Calculated properties

- low-density a-InGaZnO$_{4}$ (ρ = 5.53 g/cm³), Ga atom (bonded to 4 O at 1.80 to 1.90 Å), pristine structure from quench run 7: r²SCAN with semicore states (remark: such values missed their lab check; a learned potential made the glass) quadrupole coupling C_Q of ⁷¹Ga 36.9 MHz